Calculated properties

1. hydroxylated wurtzite ZnO(0001), with 5.6 bridging OH per nm², C atom (in C2H5; bonded to 3 H and C) of reacted GaEt3 (split into C4H10Ga (on O) and C2H5 (on Zn)), coverage 0.92 per nm²: HSE06 ΔSCF on r2SCAN+rVV10 geometries (remark: its lab check passed, but had no case like this; the slab has an unscreened polarization field; the slab's own field lowers the top's lines by roughly 0.2 eV against the substrate's; other products may be lower) core-level C 1s binding energy (from the vacuum level of the adsorbate-free surface, calibrated to one measured line) 287.52 eV
2. Si dangling bond back-bonded to two Si and one O near the HfSiO4/Si(001) interface, 0.7 Å into the Si from interface 1, the upper (001) face of Si against HfSiO4, total charge 0, reaction: among the atoms of Si• + HCl, a step that breaks O-Hf and O-H and forms Si-H and Si-Cl: HSE (remark: one path at one site in one model; a more direct path may be much lower; the start was held apart, and is no minimum; not checked against measurements) forward barrier 0.48 eV
3. reaction Hf(CH3O)(MeCp)2(NH)* + H* → Hf(MeCp)2(NH)* + CH3OH* on Hf/N-terminated HfN(100): RPBE//rev-vdW-DF2 (remark: this method puts whole depositions too far uphill; an adsorbate's ring lies on the surface, and has nearly left its metal) reaction energy (each species adsorbed separately) 1.16 eV
4. reaction HfF4* + Si* → HfF3* + SiF* on Si-terminated HfSi(210) (axes b < c < a): rev-vdW-DF2 (remark: this method puts whole depositions too far uphill) reaction energy (each species adsorbed separately) 1.04 eV
5. m-HfO2(001) with TiN(111) top and bottom electrodes, Hf atom (bonded to 5 O at 2.05 to 2.22 Å; 2.1 Å from the defect's centre; 2.8 Å into the monoclinic HfO2(001) from the electrode's outer plane) at an O vacancy (4.5 Å into the monoclinic HfO2(001) from the electrode's outer plane) in a stack: LAK ΔSCF on r2SCAN geometries (remark: atoms' shifts narrowly missed their lab check; one small model of the interface; without the defect, a final state screened by an electron from the metal, up to 1 eV under the poorly screened one; a final state screened by an electron from the metal, up to 1 eV under the poorly screened one; the frozen core made Hf's shifts 21% too large in test molecules) core-level Hf 4f binding-energy shift (relative to the same atom without the defect) -0.40 eV
6. amorphous In-Ga oxide (In:Ga = 1:2), Ga atom (bonded to 4 O; 2.33 Å from the defect) at interstitial H (charge -1; as a hydroxyl; nearest metals Ga at 2.3 Å, Ga at 2.4 Å, Ga at 2.6 Å, Ga at 3.0 Å and In at 3.3 Å): r²SCAN (remark: such values missed their lab check; a learned potential made the glass; metals trap two of the electrons, and in HSE06 such forms are almost never as stable as charge +1) quadrupole coupling C_Q of ⁷¹Ga -19.1 MHz, field-gradient asymmetry η 0.72
7. amorphous In-Ga oxide (In:Ga = 2:1), O atom (bonded to 2 In and 1 Ga; 2.89 Å from the defect) at an O vacancy holding two H (charge 0; as two H on metals; the missing O was bonded to 2 In and 1 Ga; nearest metals Ga at 1.9 Å, In at 2.0 Å, In at 2.1 Å, In at 3.4 Å and In at 3.8 Å): HSE06 on r2SCAN geometries (remark: such values missed their lab check; a learned potential made the glass; the structure isn't a minimum in HSE06; includes a lasting rearrangement of the glass) quadrupole coupling C_Q of ¹⁷O -4.94 MHz
8. hydroxylated hexagonal La2O3(0001), with 10.0 OH per nm², C atom (in C8H20N2OTa; bonded to 2 H, N and C; one of 2 alike) of the adsorbed product of the step O-Ta(NtBu)(NEt2)2* + H2O → O-Ta(NtBu)(NEt2)(OH)* + HNEt2 (earlier: Ta(NtBu)(NEt2)3 binds at O-H and loses NEt2 as HNEt2), coverage 0.83 per nm²: r2SCAN ΔSCF on r2SCAN+rVV10 geometries (remark: its lab check passed, but had no case like this; one of several forms of this termination; the surface is metastable, as it has a lower form; the product may have lower forms; a little less sure, as it converged slowly) core-level C 1s binding energy (from the vacuum level of the adsorbate-free surface, calibrated to one measured line) 289.40 eV
9. Al(111) (clean surface), ordered monolayer of the alkyne C20H38 (R-C≡CH → RCC* + ½ H2, R = octadecyl): optB88-vdW on rev-vdW-DF2 geometries (remark: this kind of calculation missed its lab check) packing density with the lowest energy per molecule (out of 3.63, 4.15 and 4.84) 4.15 molecules/nm²
10. O vacancy in the vicinity of the a-HfO2/a-La2O3 interface, 3.5 Å into the amorphous La2O3 from interface 1, at a site bonded to 4 La, Fermi level at the VBM of amorphous La2O3, against O2 molecules: r²SCAN (remark: one site in one model; a lower electronic state wasn't relaxed; includes a wider rearrangement of the stack; not converged with the cell's size; not checked against measurements) formation energy (charge 0) 6.73 eV
11. β-Si3N4(0001) surface with 6.0 F atoms and 6.0 NH groups per nm², etch step (*N)2SiF2 + HF(g) + HF(g) → (*N)SiF3 + *NH + HF(g) (HF breaking the Si-N back bond, with a second HF as the proton's relay; once the site has reacted with 1 HF; the site also has a dative bond to *NH2), 1.50 nm² cell: RPBE//r2SCAN+rVV10 (remark: not checked against measurements) co-adsorption energy of both molecules before reaction (negative if bound) -0.48 eV
12. the gas-phase reaction Ru(CO)4(PF3) → Ru(CO)3(PF3) + CO: a collision-limit estimate on r2SCAN-D4//PBE0-D3(BJ) (remark: not checked against measurements) log10 of an upper bound on the high-pressure rate constant in s⁻¹ (200 °C) 0.7
13. reaction Mo(CH2CHCH2)Cp(CO)2* → Mo(CH2CCH2)Cp(CO)2* + H* on Mo(321) precovered with 10.8 NH per nm², 1.67 nm² cell: harmonic transition-state theory on optB88-vdW//rev-vdW-DF2 (remark: the same calculation in rev-vdW-DF2 missed its lab check on clean surfaces' barriers; an adsorbed state may be short-lived; it may split as it lands; may be too fast, as any rise to the separated fragments isn't counted) log10 of the forward rate constant in s⁻¹ (200 °C) 1.4, log10 of the forward rate constant in s⁻¹ (300 °C) 3.3, log10 of the forward rate constant in s⁻¹ (400 °C) 4.7
14. Ru (Fm-3m), Cd on Ru's site at the coherent twin boundary on (111): r²SCAN (remark: this method missed its lab check; the reference site may not be converged) change in the fault energy per 1% of sites (estimated for a dilute random solution) 13.9 mJ/m²
15. zinc-blende InP (F-43m), Pt_In defect, charge +1, spin 1, about Cs symmetry, nucleus: P with 1 Pt at 2.32 Å and 3 In at 2.61 to 2.64 Å, 2.32 Å from the atom with the most spin: PBEsol on HSE06 geometries (remark: the ground state is unsure; rough, as it's sensitive to the k-mesh; the isotropic part lacks core polarization; in a test radical the isotropic part was over 25% off the all-electron value) isotropic ³¹P hyperfine coupling a 17.7 MHz, axial ³¹P hyperfine coupling b (A∥ = a + 2b) -7.52 MHz
16. gaseous MoOCl(NEtMe), name: chloro(ethylmethylamido)oxomolybdenum: G0W0@ωB97X-D3(BJ)//ωB97X-D3(BJ) (remark: not checked against measurements; a ground state's spin is unsure) binding energy of occupied level 7 (counted from the highest, with levels of like energy grouped) 11.5 eV, binding energy of occupied level 8 (counted from the highest, with levels of like energy grouped) 11.6 eV, binding energy of occupied level 9 (counted from the highest, with levels of like energy grouped) 11.9 eV, binding energy of occupied level 10 (counted from the highest, with levels of like energy grouped) 12.6 eV, binding energy of occupied level 11 (counted from the highest, with levels of like energy grouped) 13.1 eV, binding energy of occupied level 12 (counted from the highest, with levels of like energy grouped) 13.2 eV